Computed values

The band of the less bonded N-H stretch of hydrogen-bonded NH2 bonded to Al (one mode per cell) at the reacting site after the step N-H* + HfCl4 → N-HfCl3* + HCl on AlN(10-10) surface with each top-layer Al capped by one NH2 and each top-layer N by one H (0.9 nm² supercell) was studied in rev-vdW-DF2 (remark: not checked against measurements; the product may have lower forms), where its infrared intensity (per cell, field normal to the surface) equals 0.1 km/mol. The band of the Si-O stretch of O bonded to Hf and Si (one mode per cell) at the reacting site after the step Hf-O-H* + InMe3 → Hf-O-InMe2* + CH4 (earlier: HfCl4 binds at O-H and loses Cl as HCl, then H2O replaces the grafted group's Cl with OH, releasing HCl (three times)) on α-cristobalite SiO2(101) with a single-silanol density of 4.9 nm⁻² (1.6 nm² supercell) was studied in rev-vdW-DF2 (remark: not checked against measurements; the product may have lower forms), where its infrared intensity (per cell, field normal to the surface) equals 220 km/mol.